Ca3Mg (P63/mmc) was studied in HSE06 hybrid DFT, where its calculated band-gap energy equals 0.00 eV.
trigonal stannous selenide (P3m1) (under biaxial strain of -2.4% in the (0001) plane) was studied in LAK (remark: doubtful: so small a gap may close between the k-points), where its calculated band-gap energy equals 0.07 eV. When unstrained SnSe (Pnma) is measured, the band gap is 0.9 eV (approximate).
Within DFT (PBEsol), triclinic Ag1 Br5 I1 Sr1 (P1) is found to have a calculated band-gap energy of 0.00 eV.
Within HSE06 hybrid DFT, Au3InSnBi (R3) (+1.8% shear strain between [11-20] and [1-100]) is found to have a calculated band-gap energy of 0.00 eV.
tetragonal Al3 As1 P2 (I-4m2) (under biaxial strain of +3% in the (001) plane) was studied in vdW-DF-cx, where its calculated band-gap energy equals 1.19 eV.
Within HSE06 hybrid DFT, orthorhombic B1 Ga3 P4 (Pmm2) is found to have a calculated band-gap energy of 1.62 eV.
SnO (Fm-3m) was studied in WC+SOC (remark: doubtful: the gap is so narrow that the bands may be crossed or inverted), where its calculated band-gap energy equals 0.10 eV. Experiment gives SnO (P4/nmm) a band gap of 0.7 eV (indirect, optical absorption).
Within HSE06 hybrid DFT, tetragonal Br1 Cl5 Mn1 Tl2 (I4mm) (in the Cs2MnCl5Br lattice) is found to have a calculated band-gap energy of 1.81 eV.
SiC (Imm2) (-0.8% biaxial strain in the (100) plane) was studied in GW (G0W0 from r2SCAN), where its calculated band-gap energy equals 1.34 eV. As measured, unstrained SiC (phase not stated) has a band gap of 3.0 eV (indirect, at low temperature).
monoclinic Br2 Pt1 S1 (P21/m) (under biaxial strain of -2% in the (100) plane) was studied in DFT-LDA, where its calculated band-gap energy equals 1.05 eV.
orthorhombic Ag3 Cd1 In2 Pd3 Pt3 (Cmm2) was studied in HSEsol, where its calculated band-gap energy equals 0.00 eV.
Within WC, rhombohedral As2 Lu1 Na1 O6 (R3) is found to have a calculated band-gap energy of 1.05 eV.